* TiVSi [P4/nmm], +2% uniaxial strain along [100]: hybrid DFT (HSE06) wavenumber of the lowest-lying optical phonon at the Brillouin zone centre (negative if imaginary) 170.9 cm⁻¹
* tetragonal BaPbO3, (100) biaxial strain, ε = +2%: MACE-MPA-0 (machine-learned potential) wavenumber of the lowest-lying optical phonon at the Brillouin zone centre (negative if imaginary) -37.28 cm⁻¹
* AlNbO4 [#30], uniaxial strain ε = +1.6% along [100]: DFT (r2SCAN) wavenumber of the lowest-lying optical phonon at the Brillouin zone centre (negative if imaginary) 149.1 cm⁻¹
* NbW2 [#12]: PET-OMat-S (machine-learned potential) wavenumber of the lowest-lying optical phonon at the Brillouin zone centre (negative if imaginary) 144.3 cm⁻¹
* ordered ZnS0.5Se0.25Te0.25 [#8]: DFT (PBEsol) wavenumber of the lowest-lying optical phonon at the Brillouin zone centre (negative if imaginary) 47.08 cm⁻¹
* SnGe3C6 [I-4m2]: MACE-MPA-0 (machine-learned potential) wavenumber of the lowest-lying optical phonon at the Brillouin zone centre (negative if imaginary) -105.2 cm⁻¹
* CuHf2Bi3 [#115]: hybrid DFT (HSE06) wavenumber of the lowest-lying optical phonon at the Brillouin zone centre (negative if imaginary) 52.65 cm⁻¹
* Rb2MnCl4Br2 [#139], in the K2MnCl4Br2 lattice: DFT (r2SCAN) wavenumber of the lowest-lying optical phonon at the Brillouin zone centre (negative if imaginary) 39.72 cm⁻¹
* ordered Cd0.5Hg0.5S0.5Te0.5 [#25]: DFT (PBEsol) wavenumber of the lowest-lying optical phonon at the Brillouin zone centre (negative if imaginary) 24.30 cm⁻¹
* CaSb2SnO6 [R3]: MACE-MPA-0 (machine-learned potential) wavenumber of the lowest-lying optical phonon at the Brillouin zone centre (negative if imaginary) 50.55 cm⁻¹
* BaHfIrAl [#216]: vdW-DF3-opt1 wavenumber of the lowest-lying optical phonon at the Brillouin zone centre (negative if imaginary) 87.99 cm⁻¹
* LiTiPdGa [#216]: SOGGA wavenumber of the lowest-lying optical phonon at the Brillouin zone centre (negative if imaginary) 190.3 cm⁻¹, mean high-frequency relative permittivity 22.71, n_avg (long-wavelength limit, mean over directions) 4.765, linear birefringence (e-ray index minus o-ray index) 0.000
* Al [#191]: DFT (r2SCAN) wavenumber of the lowest-lying optical phonon at the Brillouin zone centre (negative if imaginary) -89.98 cm⁻¹
* LiSnBr3 [#11], +3.38% shear, axes [100] and [010]: r2SCAN+D3(BJ)-ATM wavenumber of the lowest-lying optical phonon at the Brillouin zone centre (negative if imaginary) 25.99 cm⁻¹, mean high-frequency relative permittivity 4.015, n_avg (long-wavelength limit, mean over directions) 2.004
* Al2GaP3 [#146]: r2SCAN+D3(BJ) wavenumber of the lowest-lying optical phonon at the Brillouin zone centre (negative if imaginary) 97.93 cm⁻¹, mean high-frequency relative permittivity 7.974, n_avg (long-wavelength limit, mean over directions) 2.824, linear birefringence (e-ray index minus o-ray index) 0.053
* MoAl2 [#63]: DFT (PBEsol) wavenumber of the lowest-lying optical phonon at the Brillouin zone centre (negative if imaginary) 159.2 cm⁻¹
* PdInNiSn2 [#156], in the PdAuNiSn2 lattice: SevenNet-0 (machine-learned potential) wavenumber of the lowest-lying optical phonon at the Brillouin zone centre (negative if imaginary) 58.16 cm⁻¹
* Sr2LaNi [#99]: DFT (PBEsol) wavenumber of the lowest-lying optical phonon at the Brillouin zone centre (negative if imaginary) 39.91 cm⁻¹, phonon resistivity ρ_ph perpendicular to c at room temperature 89.71 μΩ·cm, phonon-limited resistivity along the c axis at room temperature 97.46 μΩ·cm, electron-phonon coupling constant λ 0.502, electron MFP at room temperature 2.707 nm
* YAuS2 [#10]: DFT (PBEsol) wavenumber of the lowest-lying optical phonon at the Brillouin zone centre (negative if imaginary) 35.32 cm⁻¹
* Ti4MoCu3 [P4/mmm]: DFT (PBEsol) wavenumber of the lowest-lying optical phonon at the Brillouin zone centre (negative if imaginary) 73.92 cm⁻¹
* ordered Al0.25Ga0.75SF [#156]: rVV10 wavenumber of the lowest-lying optical phonon at the Brillouin zone centre (negative if imaginary) 69.65 cm⁻¹
* Cs2RbScF6 [#225]: DFT (r2SCAN) wavenumber of the lowest-lying optical phonon at the Brillouin zone centre (negative if imaginary) -42.19 cm⁻¹, mean high-frequency relative permittivity 2.202, n_avg (long-wavelength limit, mean over directions) 1.484, linear birefringence (e-ray index minus o-ray index) 0.000
* tetragonal KN3 [I4/mcm]: DFT (r2SCAN) wavenumber of the lowest-lying optical phonon at the Brillouin zone centre (negative if imaginary) 103.1 cm⁻¹, mean high-frequency relative permittivity 2.480, n_avg (long-wavelength limit, mean over directions) 1.575, linear birefringence (e-ray index minus o-ray index) -0.222; vs expt.: electronic permittivity 2.3, size of the birefringence 0.14 (at 589 nm, approximate value)
* ordered Sn0.6Ge0.4Te2 [#164]: r2SCAN+rVV10 (remark: doubtful: it relaxed to a cell whose proportions differ from the given one's by over 8%) wavenumber of the lowest-lying optical phonon at the Brillouin zone centre (negative if imaginary) -37.83 cm⁻¹